According to DFT (r2SCAN), Mn4Ir2Ga2C (P4/mmm) has a net spin moment of 0.00 Bohr magnetons per atom.
According to r2SCAN+U, MnFeSc2O6 (Ibca) has a net spin moment of 0.00 Bohr magnetons per atom.
At the r2SCAN+rVV10 level, Ge2TaSe4 (P3m1) shows a net spin moment of 0.00 Bohr magnetons per atom.
According to r2SCAN+rVV10, Cr3N2 (I4/mmm) has a net spin moment of 0.40 Bohr magnetons per atom.
According to DFT (r2SCAN), Ra6Bi2O11 (P1) has a net spin moment of 0.00 Bohr magnetons per atom.
At the DFT (r2SCAN) level, Zr3BN5 (P-6) shows a net spin moment of 0.00 Bohr magnetons per atom.
At the r2SCAN+rVV10 level, InGaS3 (Cmc21) shows a net spin moment of 0.00 Bohr magnetons per atom.
According to DFT (r2SCAN), CsTe3I (P2_1) has a net spin moment of 0.00 Bohr magnetons per atom.
At the DFT (r2SCAN) level, CuAl2S4 (Fd-3m) (remark: the magnetic order is undecided) shows a net spin moment of 0.00 Bohr magnetons per atom.
At the DFT (r2SCAN) level, SrZnAl2S5 (P2_1) shows a net spin moment of 0.00 Bohr magnetons per atom.
At the DFT (r2SCAN) level, Cu2SiO3(O2) (P2/c) shows a net spin moment of 0.00 Bohr magnetons per atom.
According to r2SCAN+U, BaV4O10·4H2O (P-1) has a net spin moment of 0.00 Bohr magnetons per atom.
According to r2SCAN+rVV10, Cu2RuTe3 (Pmn2_1) has a net spin moment of 0.00 Bohr magnetons per atom.
According to DFT (r2SCAN), Y2Ru2O7 (Fd-3m) (remark: the magnetic order is undecided) has a net spin moment of 0.00 Bohr magnetons per atom.
According to DFT (r2SCAN), LaTh4N5 (I4/m) has a net spin moment of 0.00 Bohr magnetons per atom.
At the r2SCAN+rVV10 level, AuCAs (P2/m) shows a net spin moment of 0.00 Bohr magnetons per atom.